scalar-relativistic ωB97M-V predicts that an isolated neutral Li–Y atom pair (zero of energy at infinitely separated atoms, lowest electronic state obtained) (remark: not checked against measurements) has a V(r = 0.35 Å) of 753.4 eV, a V(r = 0.4 Å) of 548.0 eV, a V(r = 0.45 Å) of 403.1 eV, a V(r = 0.5 Å) of 301.0 eV, a V(r = 0.6 Å) of 176.9 eV and a V(r = 0.7 Å) of 111.1 eV. ωB97M-V/C-PCM//B3LYP-D4 predicts that aqueous-phase scission of the silicon–tin bond in Si(OH)3-SnH3 (a molecular model for SiGeSn) by the F⁻ ion (associative attack at 1 molar etchant, with 3 more water molecules included explicitly) (remark: this method missed its lab check; in ωB97M-V/SMD it lies below a neighboring minimum, so is no barrier from that side) has a Gibbs free energy of TS2 (Si–Sn bond cleavage) relative to the separated reactants at 25 °C of -2.6 kJ mol⁻¹. r²SCAN gives an O atom (bonded to 1 Ga and 3 Zn; 2.92 Å from the defect) at an O vacancy holding one H (charge -1; as H on metal; the missing O was bonded to 1 Ga and 2 Zn; nearest metals Zn at 1.6 Å, Zn at 1.7 Å, Zn at 2.1 Å, Zn at 2.2 Å and Zn at 3.3 Å) in amorphous In-Ga-Zn oxide (In:Ga:Zn = 1:1:4) (remark: such values missed their lab check; a learned potential made the glass; it may ionize in a larger cell; metals trap two of the electrons, and in HSE06 such forms are almost never as stable as charge +1; includes a lasting rearrangement of the glass) a C_Q (e²qQ/h) of ¹⁷O of -2.55 MHz and a quadrupole asymmetry parameter η of 0.75. ωB97M-V//r2SCAN+rVV10 with a CCSD(T) cluster correction gives the etch step (*O)2SiF2 + HCl(g) → (*O)SiClF2 + *OH (HCl breaking the Si-O back bond) on OH-covered SiO2 (0001) surface (α-quartz model) with 9.7 silanediol-type hydroxyls per nm², counted as OH (1.44 nm² surface cell) (remark: r2SCAN+rVV10 missed its lab check on barriers; a higher saddle may lie on the way; the saddle covers only a later part of the step; the saddle covers only part of the step) an activation energy of the reverse reaction of 0.56 eV. r2SCAN-D4/SMD//B3LYP-D4 gives Si–O bond cleavage in SiF3-OSi(OH)3 (a cluster model of SiO2) by aqueous NH2OH attacking through its O atom (associative attack at 1 molar etchant, with 3 more water molecules included explicitly) (remark: this method missed its lab check) a reactant-complex free energy at 25 °C, referenced to the free reactants of 1.8 kJ mol⁻¹, a Gibbs free energy of the first transition state (Si-O bond formation and H transfer) relative to the separated reactants at 25 °C of 10.1 kJ mol⁻¹, a G_rel of the 1st intermediate (adduct, T = 25 °C, referenced to separated reactants) of -29.6 kJ mol⁻¹, a relative free energy of TS2 at 25 °C (Si-O bond formation, separated reactants taken as zero) of -3.1 kJ mol⁻¹, a Gibbs free energy change from the separated reactants to the second intermediate, an adduct, at 25 °C of -19.3 kJ mol⁻¹ and a Gibbs free energy of the third transition state (Si–O cleavage with 2 H transfers) relative to the separated reactants at 25 °C of 10.7 kJ mol⁻¹. RPBE predicts that molybdenum (Mo) [Im-3m] (isotropic in-plane tensile strain, (111) orientation, out-of-plane lattice spacing optimized) (remark: past the first instability in r2SCAN) has an average biaxial true stress at 18% equibiaxial strain of 35.6 GPa, an average biaxial true stress at 20% equibiaxial strain of 35.6 GPa, an average biaxial true stress at 22% equibiaxial strain of 35.4 GPa and an average biaxial true stress at 24% equibiaxial strain of 34.8 GPa. LAK on r2SCAN geometries predicts that an O atom (bonded to 2 In and 1 Zn; 2.76 Å from the defect) at an O vacancy (charge +2; the missing O was bonded to 2 In and 1 Ga; nearest metals In at 2.6 Å, In at 2.6 Å, Zn at 2.8 Å, In at 2.9 Å and Ga at 3.1 Å) in amorphous InGaZnO4 (cooled at 270 K/ps) (remark: such values missed their lab check; a learned potential made the glass) has a C_Q (e²qQ/h) of ¹⁷O of 5.69 MHz. r2SCAN on r2SCAN+rVV10 geometries gives an S atom (in SH; bonded to H, and to Si of the surface) of reacted H2S (split into SH (on Si) and H (on Si)) on pristine p(2×2)-reconstructed Si(100) with buckled dimers (adsorbate coverage of 0.85 per nm²) (remark: other products may be lower) a Q_Bader of S (ground state) of -0.60 e, a Bader charge on S in the core-hole state, including the charge of the hole of -0.39 e and a Bader electrons gained by the adsorbate upon core-hole creation (overestimates the charge transfer) of 0.34.